Calculated properties

Q: What does PBEsol give for YAlTaNbO8 (No. 3)?
A: The volume is 11.4 Å³/atom.

Task: estimate the HSE06@PBE result for ZrSi3O8 (No. 12).
Answer: calculated smallest direct gap 5.199 eV

Task: estimate the PET-MAD-S 1.6+D3(BJ) (machine-learned potential) result for TaSbO5 (I4mm).
Answer: volume 18.2 Å³/atom

Task: estimate the PET-OMAD-S (machine-learned potential) result for icosahedral boron arsenide (B6As).
Answer: volume 9.2 Å³/atom

Task: estimate the PBE result for La4Co2Sn5 (No. 12).
Answer: largest spin moment on one atom 0.530 μB

Task: estimate the PET-OMat-S+D3(BJ) (machine-learned potential) result for TiRuIrAl (No. 99) (at 9 GPa).
Answer: volume 13.3 Å³/atom

Q: What does PBE give for IrCu5 (No. 166) (at 3 GPa)?
A: The calculated band gap is 0.00 eV.

Task: estimate the LDA result for LiGaSSe (No. 156) (+2% (0001) biaxial strain).
Answer: volume 20.5 Å³/atom

Q: What does PBEsol give for Cd2SSe (P3m1) (on the lattice of Hg2SSe) (remark: without LO-TO splitting)?
A: The top optical phonon is 251 cm-1.

Task: estimate the r²SCAN result for CuRuMoNi (No. 216).
Answer: density of states within about 0.2 eV of the Fermi level 1.027 states/eV per atom and mean Fermi velocity 2.609 10⁵ m/s

Q: What does PBEsol give for ZrSn3S6Se2 (No. 8) (remark: doubtful: the gap is so narrow that the bands may be inverted)?
A: The hole mass (harmonic mean over directions) is 0.747 m_e.

Task: estimate the r²SCAN result for Sn2SO5 (No. 12).
Answer: energy of formation -1.45 eV/atom